Simulation summary

- rutile SnO2 [P42/mnm], N on O's site next to N on O's site, charge -1, spin 1/2, about Cs symmetry, nucleus: Sn with 5 O at 2.05 to 2.08 Å and 1 N at 2.11 Å, 2.11 Å from the atom with the most spin, mean of 2 alike: HSE06 hybrid DFT (remark: the isotropic part lacks core polarization) principal ¹¹⁹Sn hyperfine coupling constant of smallest magnitude 333 MHz, intermediate-magnitude principal value of the ¹¹⁹Sn hyperfine tensor 333 MHz, largest-magnitude principal value of the ¹¹⁹Sn hyperfine tensor 363 MHz